formula  space group  method  remark  top zone-centre optical mode [cm^-1]
AuSn2  Pnnm  MACE-MPA-0 (machine-learned potential)  doubtful: it relaxed to a cell whose proportions differ from the given one's by over 8%; without LO-TO splitting  147
SrAs3  C2/m  PBEsol  without LO-TO splitting  245